Simulation summary

Within DFT-r2SCAN, SmBS3 (Pna21, no. 33) is found to have an elastic stiffness C11 of 84.5 GPa, an elastic stiffness C12 of 55.3 GPa, an elastic stiffness C13 of 48.7 GPa, an elastic stiffness C22 of 67.4 GPa, an elastic stiffness C23 of 44.5 GPa and an elastic stiffness C33 of 101 GPa.

Within DFT-r2SCAN, SrCu8P4 (I4/m, no. 87) is found to have an elastic stiffness C11 of 152 GPa, an elastic stiffness C12 of 103 GPa, an elastic stiffness C13 of 60.2 GPa, an elastic stiffness C33 of 162 GPa, an elastic stiffness C44 of 35.3 GPa and an elastic stiffness C66 of 22.4 GPa.

Within DFT-r2SCAN, Sr2AlTiS5 (Cmc21, no. 36) is found to have an elastic stiffness C44 of 26.1 GPa, an elastic stiffness C55 of 42.2 GPa and an elastic stiffness C66 of 36.7 GPa.

Sr6Se5 (C2/m, no. 12) was studied in r2SCAN+rVV10, where its elastic stiffness C11 equals 72.2 GPa, its elastic stiffness C12 equals 19.9 GPa, its elastic stiffness C13 equals 24.9 GPa, its elastic stiffness C22 equals 72.1 GPa, its elastic stiffness C23 equals 25.0 GPa and its elastic stiffness C33 equals 66.9 GPa.